Formula & Space group & Case & Method & Remark & Result \\
\hline
gas-phase reaction Al(N(CH3)2)(CH3)2 → Al(CH3)2 + N(CH3)2 & - & - & RPBE//PBE0-D3(BJ) & not checked against measurements & molar reaction enthalpy at 298 K 333.8 kJ/mol \\
standard-density a-SiO2 network prepared by the bond-switch technique & - & one CH4 molecule, closest guest–host pair H···O at 2.18 Å, in one cell's bottleneck, bounded by a ring of 7 Si plus 7 O and centred 2.29 Å from the nearest atom of the glass without the guest & r²SCAN+rVV10 & the glass is a bond-switching model & hop length d over the migration barrier 5.2 Å; maximum displacement of any glass atom between the initial and final states of the hop 0.3 Å; Em of that single hop from its higher-energy site (coarser settings) 1.11 eV; barrier height of that single hop above the lower of its two minima, at coarser numerical settings 1.58 eV \\
In-Ga-Zn oxide (amorphous, 5:1:3 metal atomic ratio) & - & O atom (bonded to 3 In and 1 Zn; 2.67 Å from the defect) at an O vacancy holding two H (charge 0; as two H on metals; the missing O was bonded to 3 In and 1 Zn; nearest metals In at 1.9 Å, In at 2.5 Å, In at 2.5 Å, Zn at 2.6 Å and In at 3.6 Å) & r²SCAN & not checked against measurements; a learned potential made the glass; with the core hole its sign may differ & ΔEB(O 1s, initial state) with respect to the pristine-film O average 0.15 eV; initial-state O 1s core-level binding energy shift relative to the same atom in the defect-free structure 0.04 eV \\
dissociation of Mo(NH)F4* into MoF4* and NH* on Mo/N-terminated β-Mo2N(001) & - & - & rev-vdW-DF2 & - & transition-state Mo–N bond length for the bond being broken 2.40 Å; magnitude of the TS imaginary frequency with the slab atoms held fixed 52 cm⁻¹; Q_ads^TS (Bader, net) -1.73 e; zero-point energy contribution to the forward activation barrier -0.04 eV \\
gaseous AlMe(SH)⁻ & - & anion of: methyl(sulfanyl)aluminium & ωB97M-V//ωB97X-D3(BJ) & - & multiplicity of the most stable spin state 1 \\
SiO2 on Si(001) (model 2) & - & Si atom (bonded to 4 Si at 2.33 to 2.35 Å; 3.1 Å from the defect's centre; 6.5 Å into the Si from the interface) at interstitial H (charge +1; 7.3 Å into the Si from the interface) in a stack & HSE06 ΔSCF & atoms' shifts narrowly missed their lab check; one small model of the interface; the frozen core made Si's shifts 12% too large in test molecules & defect-induced shift in the Si 2p binding energy of the same atom 0.45 eV \\
bixbyite In2O3 & Ia-3, no. 206 & Cu atom occupying an In lattice site (Cu_In), S6 site of the In sublattice, net charge +2, 1x10^20 defects per cm^3, ignoring scattering by free electrons and holes & PBEsol (partly with r²SCAN force constants) + T-matrix and Boltzmann transport & the same calculation in r2SCAN missed its lab check on dopants that give free carriers; sensitive to a small gap between the defect's levels & lattice thermal conductivity κL at 300 K in the mass-only approximation for defect scattering 12.5 W/m-K \\
gas-phase dissociative electron attachment e⁻ + InH3(NMe3) → InH2(NMe3)⁻ + H & - & - & CCSD(T)//ωB97X-D3(BJ) & not checked against measurements & thermochemical threshold Eth(0 K) 2.32 eV \\
Sb on Se's site in free-standing monolayer InSe & - & - & r²SCAN+rVV10 + spin-orbit coupling & such values missed their lab check & (+1/0) defect level above the top of the valence band -0.08 eV; (+1/0) defect level below the bottom of the conduction band 2.13 eV; vacuum-referenced (+1/0) charge transition level -6.32 eV; (0/−1) defect level above the top of the valence band 0.87 eV; (0/−1) defect level below the bottom of the conduction band 1.18 eV; vacuum-referenced (0/-1) charge transition level -5.37 eV \\
intermediate in the aqueous cleavage of the B-O bond of [B(OH)3-OH]⁻ by HF & - & 3 further explicit waters, etchant at 1 mol/L, dissociative path; at this point: with the bond broken and nothing in its place & B3LYP-D4/C-PCM & - & length of the B–O bond to the leaving group 3.584 Å \\
In-Ga-Zn oxide (amorphous, 1:3:2 metal atomic ratio) & - & O atom (bonded to 2 Ga and 1 Zn; 3.50 Å from the defect) at an O vacancy holding two H (charge 0; as two H on metals; the missing O was bonded to 2 Ga and 1 Zn; nearest metals Ga at 1.9 Å, Ga at 2.0 Å, Zn at 2.2 Å, Ga at 3.1 Å and Ga at 3.2 Å) & HSE06 on r²SCAN geometries & such values missed their lab check; a learned potential made the glass & ¹⁷O QCC (C_Q) 4.67 MHz \\
In-Ga-Zn oxide (amorphous, 4:1:1 metal atomic ratio) & - & O atom (bonded to 4 In at 2.13 to 2.30 Å), defect-free, melt-quenched sample 3 & HSE06 on r²SCAN geometries & such values missed their lab check; a learned potential made the glass & ¹⁷O QCC (C_Q) -2.61 MHz \\
SiHCl3 adsorbed on fluorinated wurtzite ZnO(10-10), with 11.9 F per nm² & - & coverage 0.75 per nm², intact & rev-vdW-DF2//r²SCAN+rVV10 & not checked against measurements; the surface is metastable, as it has a lower form; at best metastable, as a reacted form is lower in r2SCAN+rVV10 & E_ads (negative for stable adsorption) -0.37 eV \\
amorphous Al2O3 with 7.2 OH per nm² & - & MoCl5 adsorbed on a full inhibitor layer of butylphosphonic acid (bound by BuPO3H2 + OH* → PC4H10O3* + H2O; 5.4 per nm²), less one molecule per cell,, 1.11 nm² cell & rev-vdW-DF2//r²SCAN+rVV10 & not checked against measurements; includes a rearrangement of the surface; one patch of a glass that a learned potential made; the reference layer relaxed to a lower form; the slab has a lower form & molecular E_ads, negative for exothermic adsorption -1.21 eV \\
F_O defect in a-In-Ga-Zn-O with a cation ratio of In:Ga:Zn = 2:1:1 & - & O site with Zn–O = 1.97 Å and In–O = 2.16, 2.18, 2.26 Å before defect formation, EF = E_CBM, chemical potentials from ½F2 and ½O2 & HSE06 (relaxed in HSE06) & a learned potential made the glass; not checked against measurements; one site in one model & defect formation energy, q = +1 -1.18 eV; defect formation energy, q = -1 0.23 eV \\
gaseous WHBr5 & - & - & PBE0-D3(BJ) & - & W-H bond length (central atom to ligand) 1.650 Å; shortest W-Br bond length (center to ligand) 2.389 Å; longest tungsten-bromine distance from centre to ligand 2.514 Å; intrinsic atomic orbital partial charge on the central tungsten 1.00 e; QTAIM atomic charge q(W) at the central atom 2.02 e \\
bare β-Ga2O3(010) & - & reaction Ga* + ZrCl4(g) → [1 Zr in Ga's place, with 1 Cl adsorbed]* + GaCl3(g) at a top Ga atom (originally bonded to 3 O), 1.37 nm² cell & r²SCAN+rVV10 & not checked against measurements; the surface is metastable, as it has a lower form & energy of reaction for the conversion -2.17 eV \\
InGaZnO4 (amorphous, low density, 5.53 g/cm³) & - & Ga atom (bonded to 4 O; 3.33 Å from the defect) at interstitial H (charge -1; as H on metal; nearest metals Ga at 1.5 Å, Ga at 2.5 Å, Zn at 2.8 Å, Ga at 3.3 Å and Ga at 3.4 Å) & HSE06 on r²SCAN geometries & such values missed their lab check; a learned potential made the glass; usually not the lowest form at this charge; includes a lasting rearrangement of the glass & ⁷¹Ga C_Q 15.4 MHz \\
gas-phase reaction [ZnBr2]2 → 2 ZnBr2 & - & - & a collision-limit estimate on ωB97M(2)//PBE0-D3(BJ) & not checked against measurements & log10(k∞,max/s⁻¹) at 200 °C 7.5; log10(k∞,max/s⁻¹) at 300 °C 9.1; log10(k∞,max/s⁻¹) at 400 °C 10.2 \\
amorphous HfO2 with 6.7×10¹⁴ OH/cm² & - & reaction O-H* + Hf(NEtMe)4 → O-Hf(NEtMe)3* + HNEtMe (Hf(NEtMe)4 = tetrakis(ethylmethylamido)hafnium) at a full inhibitor layer of trimethoxy(propyl)silane (bound by Si(nPr)(OMe)3 + H* → SiC5H13O2* + CH4O; 2.5 per nm²), less one molecule per cell,, 1.19 nm² of surface per supercell & HSE06-D3(BJ)//r²SCAN+rVV10 & not checked against measurements; crowded by its periodic images; one patch of a glass that a learned potential made & activation barrier from the adsorbed state 1.44 eV \\
Sr-doped m-HfO2 (P21/c), 3.12 cat% Sr, with 1.56% compensating O vacancies & - & coherent with the (111) plane of the polar phase at +2% biaxial strain, in its own most stable orientation, one SQS supercell (Hf31SrO63) & r²SCAN & not checked against measurements & energy relative to the polar orthorhombic Pca2_1 film -11.1 meV per formula unit \\
gas-phase dissociative electron attachment e⁻ + ZnCl(NEtMe) → Zn(NEtMe)⁻ + Cl & - & - & CCSD(T)//ωB97X-D3(BJ) & not checked against measurements & thermochemical threshold Eth(0 K) 3.32 eV \\
4H-SiC & - & C-C pair (C_i–C_i), 4H polytype, charge +2, Cs symmetry, local vibrational mode: the 2nd highest of 4 & RPBE at r²SCAN's lattice & - & vibrational frequency in the harmonic approximation 1365 cm⁻¹ \\
gas-phase dissociative electron attachment e⁻ + SiCpH → SiCp + H⁻ & - & - & r²SCAN-D4//ωB97X-D3(BJ) & not checked against measurements & thermochemical threshold Eth(0 K) 2.29 eV \\
wurtzite GaN & P63mc & W on Ga's site, charge +3 & GGA-PBEsol & from a small supercell, whose images affect the defect strongly & W-N bond length (4 nearest N atoms) 1.89 Å; W–N bond-stretching stiffness for each of the 4 N atoms closest to W 23.0 eV/Å² \\
monoclinic P21/c ZrO2 with 12.5% of the cation sites substituted by Nb and 3.12% left vacant for charge compensation & - & zero external stress, random alloy modelled by one Zr27Nb4O64 SQS & r²SCAN+rVV10 & not checked against measurements & bulk modulus (Voigt–Reuss–Hill average) 160 GPa; shear modulus (Voigt–Reuss–Hill average) 88 GPa \\
CH3C(C)CC(CH)CH3/Ru(10-11) adsorption system & - & - & RPBE//rev-vdW-DF2 & the same calculation in rev-vdW-DF2 missed its lab check & ΔEf [CH4(g)/H2(g) reference] 7.23 eV \\
gas-phase ion-pair formation e⁻ + Mo(NtBu)(NMe2) → Mo(NMe2)⁻ + NtBu⁺ (rearranged) + e⁻ & - & - & r²SCAN-D4//ωB97X-D3(BJ) & not checked against measurements & thermochemical threshold Eth(0 K) 10.12 eV \\
In-Ga-Zn oxide (amorphous, 2:1:2 metal atomic ratio) & - & Zn atom (bonded to 4 O; 3.89 Å from the defect) at an O vacancy (charge 0; the missing O was bonded to 3 In; nearest metals In at 1.8 Å, In at 1.9 Å, In at 2.5 Å, In at 3.2 Å and Zn at 3.5 Å) & r²SCAN & such values missed their lab check; a learned potential made the glass & ⁶⁷Zn quadrupolar coupling constant C_Q 25.2 MHz; asymmetry parameter η of the electric field gradient tensor 0.76 \\
aqueous-phase Si–F bond cleavage by H2O in a Si(SiH3)3–F cluster representing silicon after halogen etching & - & associative route in pure H₂O, 6 explicit waters in addition to the reactants & ωB97M-V/C-PCM//B3LYP-D4 & this method missed its lab check; no saddle was found, so a constrained structure stands in for it & first transition-state free energy referenced to the reactants at infinite separation (silicon–oxygen bond formation, 25 °C) 39.8 kJ/mol \\
Mg_Al at the 180° (21-30) domain wall in wurtzite AlN & - & IDB* structure, kink-kink separation 2.5 cells, kink-mediated wall motion using the existing kinks, defect charge state q = -1, areal density 1/(82 Å²) on the wall & r²SCAN+rVV10 & not checked against measurements; uncorrected for its images' field, which can attract the wall & binding energy of the defect to the domain wall, positive for attraction 0.069 eV; unsigned energy difference of the defect between the two domains 0.000 eV \\
gaseous SeO(OH)2 & - & name: dihydroxooxoselenium & B2GP-PLYP-D3(BJ)//ωB97X-D3(BJ) & not checked against measurements & first vertical ionization energy 11.07 eV; adiabatic ionization energy 10.63 eV; adiabatic electron affinity (optimised anion fragmented but still loosely held together) 1.95 eV; vertical detachment energy (VDE) of the anion as a loosely bound fragment complex 2.55 eV \\